ZrNiGe4 [P4/mmm]
functional: PBEsol
V/N: 17.4 Å^3/atom

Sr2HfRhO6 [Fm-3m], at 10 GPa
functional: PBEsol
V/N: 12.2 Å^3/atom

SrGaBi2 [P4/mmm]
functional: r2SCAN+SOC
V/N: 29.9 Å^3/atom

Na2TlSbO4 [I-42m]
functional: PBEsol
V/N: 16.7 Å^3/atom

TaAl2 [Fddd]
functional: PET-OMat-S (machine-learned potential)
V/N: 16.7 Å^3/atom

BST50 [P4mm], +1.6% equibiaxial strain in (001)
functional: r2SCAN
V/N: 12.6 Å^3/atom

V2Pt3 [Immm], +3% equibiaxial strain in (100)
functional: PBEsol
V/N: 14.7 Å^3/atom

Pb5Se3Te2 [C2/m], at 1.5 GPa
functional: vdW-DF-C09
V/N: 30.1 Å^3/atom

WRuNi2 [I4/mmm]
functional: r2SCAN
V/N: 12.5 Å^3/atom

β1-Cu3Al [Fm-3m], +1.5% biaxial strain in the (110) plane
functional: PBEsol
V/N: 12.3 Å^3/atom

2H-niobium disulfide
functional: r2SCAN+D3(BJ)
V/N: 19.1 Å^3/atom

HfV3O6 [R-3]
functional: PET-OMat-S (machine-learned potential)
V/N: 13.3 Å^3/atom

Cd5HgS3Se3 [P3m1]
functional: r2SCAN
V/N: 27.3 Å^3/atom

MnRuPt2Ni2 [P2/m]
functional: PBEsol
V/N: 12.8 Å^3/atom

Hg3CdS2Se2 [Cmm2]
functional: PBEsol
V/N: 27.0 Å^3/atom

Nb4Co3Ni3Cu2 [Pm]
functional: HSE06
V/N: 12.7 Å^3/atom